Calculations on the RhTe (10$\bar{1}$0)/Au (110) interface with r2SCAN+rVV10 yield a separation work of 1.51 J/m², a shortest nearest-neighbor distance across the interface of 2.81 Å and a contact potential difference Φ(RhTe) − Φ(Au) of -0.241 eV.

Calculations on the Ge$_{3}$N$_{4}$ (10$\bar{1}$0)/monoclinic ZrO$_{2}$ (111) interface with r2SCAN+rVV10 yield a separation work of 1.59 J/m², a shortest nearest-neighbor distance across the interface of 1.76 Å and an interface dipole barrier of 0.618 eV.

With r2SCAN+rVV10, we obtain for the RbN$_{3}$ (100)/CaMg$_{2}$As$_{2}$ (0001) interface a separation work of 0.536 J/m², a shortest nearest-neighbor distance across the interface of 2.16 Å and an interface dipole barrier of -1.27 eV.

With r2SCAN+rVV10, we obtain for the NiO (100)/Ag$_{3}$PO$_{4}$ (110) interface a separation work of 1.12 J/m², a shortest nearest-neighbor distance across the interface of 2.09 Å and an interface dipole barrier of -0.300 eV.

Calculations on Im-3m Nb(110) on Fm-3m HfN(100), fit 2 with r2SCAN+rVV10 yield a separation work of 2.85 J/m², a shortest nearest-neighbor distance across the interface of 2.33 Å and a contact potential difference Φ(Nb) − Φ(HfN) of 2.53 eV.

Calculations on the MgSe (100)/YN (100) interface with r2SCAN+rVV10 yield a separation work of 0.616 J/m², a shortest nearest-neighbor distance across the interface of 2.11 Å and an interface dipole barrier of 0.798 eV.

Calculations on I4/mcm CsN3(101) on P63mc ZnO(10-10) with r2SCAN+rVV10 with HSE06 band edges yield a VBO (CsN$_{3}$ relative to ZnO) of -0.896 eV and a CBO (CsN$_{3}$ relative to ZnO) of 1.99 eV.

Calculations on a SrZrO$_{3}$/La$_{0.5}$Bi$_{0.5}$In$_{0.25}$Lu$_{0.75}$O$_{3}$ heterostructure on a (001) SrZrO$_{3}$ substrate with a dielectric-dependent hybrid+SOC (remark: this method failed a lab check: barrier for electrons) yield a CBO (La$_{0.5}$Bi$_{0.5}$In$_{0.25}$Lu$_{0.75}$O$_{3}$ relative to SrZrO$_{3}$) of -0.804 eV.